Formula	System	Theory	Remark	(-/+) level's depth below the conduction band minimum [eV]
N on O's site in amorphous In-Ga-Zn oxide (In:Ga:Zn = 1:4:1)	at an O site originally bonded to Ga at 1.85 Å, Ga at 1.91 Å, Ga at 2.01 Å	HSE06 hybrid DFT	a learned potential made the glass; not checked against measurements, and a related check on crystals missed; the RPA puts such levels lower in energy; one site in one model; includes a lasting rearrangement of the glass	0.76